DFT results

CNNb4 (P21/m, No. 11) by r2SCAN → average distance d_avg from Nb to the 3 nearest atoms 2.183 Å